Task: estimate the LDA result for the (101) facet of body-centered tetragonal carbon (4.3 Å film, hydrogen-capped).
Answer: ionization potential 3.85 eV

Q: What does PBEsol give for the (0001) facet of gallium aluminum oxide GaAlO3 (R-3, rhombohedral) (17.7 Å film)?
A: The ionization potential is 6.65 eV.

Task: estimate the optB86b-vdW result for a sheet of 1T-HfS2 (P-3m1) (2 layers).
Answer: ionization potential 6.46 eV

Q: What does PBE give for the (100) facet of columbite-type tin dioxide (7.1 Å film)?
A: The ionization potential is 7.76 eV.
When SnO2 (P42/mnm) is measured, the ionisation energy is 7.9 eV.

Task: estimate the SCAN result for a sheet of indium gallium telluride In5GaTe6.
Answer: ionization potential 5.58 eV

Q: What does PBEsol+D3(BJ) give for a sheet of aluminum bromide (C2/m, monoclinic) (1 layer)?
A: The ionization potential is 6.69 eV.

Q: What does WC give for the (11-20) facet of ordered AlP0.5Sb0.5 (P3m1, trigonal) (4.1 Å film)?
A: The ionization potential is 5.35 eV.

Q: What does HSE06@PBE give for the (11-20) facet of ordered Al0.5Ga0.5N (P3m1, trigonal) (9.5 Å film)?
A: The ionization potential is 6.71 eV.

Task: estimate the r2SCAN result for the (111) surface of Li2O (Fm-3m) (15.9 Å film).
Answer: ionization potential 4.14 eV

Q: What does HSE06@PBE give for the (010) facet of monoclinic sodium hydroxide (5.1 Å film)?
A: The ionization potential is 5.63 eV.

Task: estimate the vdW-DF-cx result for the (11-20) facet of magnesium zinc telluride MgZn2Te3 (P3m1, trigonal) (8.9 Å film).
Answer: ionization potential 5.44 eV

Task: estimate the PBEsol result for the (010) surface of Cd4SSeTe2 (Cm) (4.4 Å film).
Answer: ionization potential 5.61 eV

Q: What does PBEsol give for the (001) facet of monoclinic zirconia (P2_1/c, monoclinic) (10.4 Å film)?
A: The ionization potential is 7.06 eV.

Q: What does PBE give for the (010) facet of lanthanum lutetium oxide (P2_1/m, monoclinic) (7.5 Å film)?
A: The ionization potential is 4.35 eV.

Q: What does rev-vdW-DF2 give for a sheet of rhombohedral boron nitride (1 layer)?
A: The ionization potential is 5.97 eV.

Task: estimate the PBEsol result for the (110) facet of magnesium oxide (4.5 Å film).
Answer: ionization potential 4.48 eV
Experiment gives MgO (Fm-3m) an ionisation energy of 9.1 eV (UPS).

Task: estimate the PBEsol result for the (11-20) facet of ordered Ga0.4Al0.6P0.8As0.2 (R3m, rhombohedral) (3.9 Å film).
Answer: ionization potential 5.76 eV

Q: What does PBE give for a sheet of ordered GeS1.5Se0.5 (remark: doubtful)?
A: The ionization potential is 6.12 eV.

Task: estimate the PBE+D3(BJ) result for a sheet of In4Se3S (C2/m) (1 layer) (remark: doubtful).
Answer: ionization potential 6.12 eV

Q: What does revPBE give for the (110) facet of sodium chloride (7.9 Å film)?
A: The ionization potential is 6.22 eV.
When NaCl (Fm-3m) is measured, the ionisation energy is 8.54 eV (photoelectric threshold).

Q: What does PBE give for the (001) surface of GeSnO4 (P21/c) (7.7 Å film)?
A: The ionization potential is 7.21 eV.

Q: What does revPBE+D3(BJ) give for a (10-10) film of LiCl (about 14 Å thick, with I for the outermost Cl)?
A: The ionization potential is 5.43 eV.

Q: What does r2SCAN give for the (010) facet of Ge2Sc2SeTe4 (Cm, monoclinic) (8.6 Å film)?
A: The ionization potential is 5.01 eV.

Task: estimate the PBE+D3 result for the (11-20) surface of HgZnTe2 (R3m) (8.9 Å film).
Answer: ionization potential 5.04 eV